With r²SCAN, we obtain for LaTiTaO₆ (lanthanum titanium tantalum oxide) in P2₁2₁2₁ an ε(0) of 57. When LaTiTaO6 (aeschynite, Pnma) is measured, the static permittivity is 24.4 (ceramic, at microwave frequency).

Calculations on BaHgO₂ (barium mercury oxide) in R3̄m with HSE06 yield an ε(0) of 8.